First-principles data

compound  system  method  remark  (+3/+2) charge transition level above the VBM of amorphous InGaZnO$_4$ [eV]
S-decorated O vacancy near the interface of amorphous SiO$_2$ on amorphous InGaZnO$_4$  6.4 Å into the amorphous InGaZnO4 from interface 1  r2SCAN  one site in one model; a metastable level in HSE06; the glass itself may hold the carrier; includes a wider rearrangement of the stack; an unsure charge correction; the same calculation in HSE06 missed its lab check  0.23